First-principles data

GdMoO<sub>4</sub>Cl in C2/m by r²SCAN → volume 17.8 Å³/atom
Ba3TaAs3O in Pnma, Si on As's site by r2SCAN+rVV10, against HSE06's band edges → defect's acceptor level, above the valence-band top 0.75 eV, defect's deepest level, from the nearer band edge 0.75 eV
AlCrW2O8 in P2/c by r2SCAN+U → shear modulus 107 GPa, Young's modulus 279 GPa
Ge<sub>4</sub>SiSe<sub>6</sub> in Cc by r2SCAN+rVV10 → net magnetic moment 0.00 μB/atom
In<sub>6</sub>MoO<sub>12</sub> in R-3 by the study of doping limits (r2SCAN, against HSE06's band edges) → n-type doping limit below the conduction-band bottom 0.21 eV, p-type doping limit above the valence-band top 2.31 eV
double perovskite Sr<sub>2</sub>FeWO<sub>6</sub> by r2SCAN+U → computed band gap 1.64 eV
Cu<sub>3</sub>VSe<sub>2</sub>S<sub>2</sub> in Cmm2 by an optimally tuned hybrid (PBE-based) → tuned share of exact exchange at short range 21.3 %, spread of the Wannier function that it's tuned on 0.68 Å²
ZrNbC<sub>2</sub>(10-14) surface in R-3m by r²SCAN (remark: on (10−14), N next to Zr, H to C) → energy of NH3's fragments side by side in r2SCAN -0.32 eV
AgGaTeS in Cc by HSEsol → computed least direct gap 1.57 eV, computed band gap with spin-orbit coupling 1.50 eV, density 5.60 g/cm³, energy above competing phases 29 meV/atom
InO in Pbca by HSE06 → volume 19.9 Å³/atom
Ag<sub>5</sub>Pb<sub>2</sub>O<sub>6</sub> in P-31m by r²SCAN → formation energy -0.57 eV/atom
ErNiAl2 in Cmcm by r²SCAN → root-mean-square Fermi velocity 5.27 10⁵ m/s, plasma frequency along a 4.88 eV, plasma frequency along b 3.80 eV, plasma frequency along c 3.17 eV